First-principles data

Within HISS, a complex of Mg at the Si position and H at an interstitial site ($\mathrm{Mg_{Si}}$–$\mathrm{H_{i}}$) in β-Si$_{3}$N$_{4}$ (spin magnetic moments of 1 and 0 μB in charge states -2 and -3, respectively) (remark: one charge is never the lowest (negative U); it has rearranged away from the named sites; the pair isn't bound at some charges; such values missed their lab check) is found to have a lattice relaxation energy in charge state -2, starting from the relaxed structure of charge state -3 of 2.32 eV and a lattice relaxation energy in charge state -3, starting from the relaxed structure of charge state -2 of 1.90 eV.
Within HISS, Sc on Si's site next to interstitial C in 4H-SiC (space group P63mc) (on the quasi-cubic site of Si, net spin 0 μB at charge +1 and 1 μB at charge 0) (remark: a lower electronic state was found; such values missed their lab check) is found to have a lattice relaxation energy in charge state +1, starting from the relaxed structure of charge state 0 of 0.83 eV, a S (q = +1, from the q = 0 geometry) of 20, an effective vibrational energy ħΩ of the charge +1 state along the +1/0 configuration coordinate of 39 meV, a lattice relaxation energy in charge state 0, starting from the relaxed structure of charge state +1 of 0.80 eV, a S (q = 0, from the q = +1 geometry) of 16 and an effective vibrational energy ħΩ of the charge 0 state along the +1/0 configuration coordinate of 47 meV.
Within DD-r2SCAN, a complex of W at the Hf position and H at an interstitial site ($\mathrm{W_{Hf}}$–$\mathrm{H_{i}}$) in monoclinic HfO$_{2}$ (space group P2$_{1}$/c, no. 14) (spin magnetic moments of 2 and 1 μB in charge states -1 and -2, respectively, metastable in charge state -2) (remark: such values missed their lab check) is found to have a lattice relaxation energy in charge state -1, starting from the relaxed structure of charge state -2 of 1.33 eV, a S (q = -1, from the q = -2 geometry) of 46, an effective vibrational energy ħΩ of the charge -1 state along the -1/-2 configuration coordinate of 25 meV and an effective vibrational energy ħΩ of the charge -2 state along the -1/-2 configuration coordinate of 22 meV.
Within HISS, a complex of N at the O position and H at an interstitial site ($\mathrm{N_{O}}$–$\mathrm{H_{i}}$) in InGaZnO$_{4}$ (space group P2/m, no. 10) (cation-ordered structure, O site coordinated by 2 Ga + 2 Zn, average distance 2.03 Å, total magnetic moment 1 μB for q = +1 and 0 μB for q = 0, metastable configuration for q = 0) (remark: one charge is never the lowest (negative U); the pair isn't bound at some charges; such values missed their lab check) is found to have a lattice relaxation energy in charge state +1, starting from the relaxed structure of charge state 0 of 1.31 eV, a S (q = +1, from the q = 0 geometry) of 48, an effective vibrational energy ħΩ of the charge +1 state along the +1/0 configuration coordinate of 24 meV, a lattice relaxation energy in charge state 0, starting from the relaxed structure of charge state +1 of 1.51 eV, a S (q = 0, from the q = +1 geometry) of 47 and an effective vibrational energy ħΩ of the charge 0 state along the +1/0 configuration coordinate of 29 meV.
A complex of substitutional Au and substitutional Te ($\mathrm{Au_{Si}}$–$\mathrm{Te_{Si}}$) in Si (spin magnetic moments of 1 and 0 μB in charge states 0 and -1, respectively) was studied in r²SCAN (remark: from an extrapolated curve; such values missed their lab check), where its lattice relaxation energy in charge state 0, starting from the relaxed structure of charge state -1 equals 0.13 eV and its S (q = 0, from the q = -1 geometry) equals 8.5.
Within HISS, Cr at the Al position ($\mathrm{Cr_{Al}}$) in AlN (spin magnetic moments of 4 and 5 μB in charge states -1 and -2, respectively) (remark: such values missed their lab check) is found to have a lattice relaxation energy in charge state -1, starting from the relaxed structure of charge state -2 of 0.80 eV, a S (q = -1, from the q = -2 geometry) of 14, an effective vibrational energy ħΩ of the charge -1 state along the -1/-2 configuration coordinate of 49 meV, a lattice relaxation energy in charge state -2, starting from the relaxed structure of charge state -1 of 0.76 eV, a S (q = -2, from the q = -1 geometry) of 14 and an effective vibrational energy ħΩ of the charge -2 state along the -1/-2 configuration coordinate of 45 meV.
Within r²SCAN, Se at the O position ($\mathrm{Se_{O}}$) in monoclinic ZrO$_{2}$ (4-coordinate O site, mean O–Zr bond length 2.21 Å, spin-only moments 0 μB (charge +6) and 1 μB (charge +5), charge +6 in a higher-lying local minimum) (remark: it has rearranged away from the named sites; one charge is never the lowest (negative U); an unsure charge correction; such values missed their lab check) is found to have a lattice relaxation energy in charge state +5, starting from the relaxed structure of charge state +6 of 2.93 eV.
Within r²SCAN, Si on Al's site next to interstitial H in alpha-Al2O3 (space group R-3c) (net spin 0 μB at charge +2 and 1 μB at charge +1) (remark: it has rearranged away from the named sites; one charge is never the lowest (negative U); the pair isn't bound at some charges; from an extrapolated curve; such values missed their lab check) is found to have a lattice relaxation energy in charge state +1, starting from the relaxed structure of charge state +2 of 4.19 eV.
Ag at the Si position ($\mathrm{Ag_{Si}}$) in low quartz (SiO$_{2}$) (spin magnetic moments of 1 and 0 μB in charge states -2 and -3, respectively, metastable in charge state -2) was studied in HISS (remark: an unsure charge correction; such values missed their lab check), where its lattice relaxation energy in charge state -2, starting from the relaxed structure of charge state -3 equals 1.78 eV and its lattice relaxation energy in charge state -3, starting from the relaxed structure of charge state -2 equals 1.47 eV.